First-principles data

With PBE, we obtain for K3SbTe4 [R3c] an average volume per atom of 40.7 A^3/atom.